Calculated properties

When an O atom (bonded to 1 In, 2 Ga and 1 Zn at 1.93 to 2.46 Å) in InGaZnO$_{4}$ (amorphous, quench rate = 3 K/ps) (defect-free, quenched sample 7) is calculated with LAK on r²SCAN geometries (remark: such values missed their lab check; a learned potential made the glass; the sign means little, as η is near 1), the C_Q(¹⁷O) is -2.55 MHz.